{"formula": "YAlO2S", "sg": "P4mm", "case": "on the lattice of BiAlO2S", "xc": "HISS", "calculated band-gap energy [eV]": 5.15}
{"formula": "MgTi4InN2", "sg": "P-6m2", "xc": "DFT-r2SCAN", "electronic density of states near the Fermi level (within about 0.2 eV) [states/eV per atom]": 0.556}
{"formula": "Cs2Bi2O5", "sg": "P1", "case": "-1.5% uniaxial strain along [100]", "xc": "DFT-PBEsol", "remark": "without LO-TO splitting", "highest Γ-point phonon frequency [cm⁻¹]": 541}
{"formula": "ordered Ga0.5Al0.5BAs2", "sg": "Amm2", "xc": "PET-OMAD-S (machine-learned potential)", "E_f [eV per atom]": -0.01}
{"formula": "LaPtSi", "sg": "I4_1md", "case": "-1.5% biaxial strain in the (001) plane, other dimensions held", "xc": "DFT-PBEsol", "min. optical phonon freq. at Γ (imag. as negative) [cm⁻¹]": 72.97}
{"formula": "Ca2HfTaSb4", "sg": "P2/m", "xc": "DFT-PBEsol", "remark": "without LO-TO splitting", "highest Γ-point phonon frequency [cm⁻¹]": 212}
{"formula": "TiGeSi2O8", "sg": "Immm", "case": "-1.6% biaxial strain in the (001) plane", "xc": "rigid-ion Morse (force field)", "cell volume per atom [A^3/atom]": 8.9}
{"formula": "ordered NaMgP0.5As0.5", "sg": "P4mm", "xc": "PET-MAD-S 1.6 (machine-learned potential)", "Hill-averaged shear modulus GH [GPa]": 29.71, "E_VRH [GPa]": 71.45, "elastic stiffness c11 [GPa]": 90.73, "elastic stiffness c12 [GPa]": 5.06, "elastic stiffness c13 [GPa]": 21.02, "elastic stiffness c33 [GPa]": 84.93}
{"formula": "TiAgCu4", "sg": "F-43m", "xc": "PET-OMat-S (machine-learned potential)", "remark": "without LO-TO splitting", "highest Γ-point phonon frequency [cm⁻¹]": 350}
{"formula": "HfAgGa", "sg": "Amm2", "xc": "HSE03", "calculated band-gap energy [eV]": 0.00}
{"formula": "ZrNiGe2", "sg": "P4/nmm", "xc": "DFT-PBEsol", "elastic stiffness c33 [GPa]": 191.7, "elastic stiffness c44 [GPa]": 100.1, "Poisson's ratio νH in the Hill approximation": 0.255, "polycrystalline longitudinal elastic wave velocity vl [km s⁻¹]": 5.547, "polycrystalline shear wave velocity [km s⁻¹]": 3.179, "θD from the mean sound velocity [K]": 419.3}
{"formula": "Ba2AgP", "sg": "R3m", "xc": "PET-MAD-S 1.6+D3(BJ) (machine-learned potential)", "bulk modulus B0 [GPa]": 28}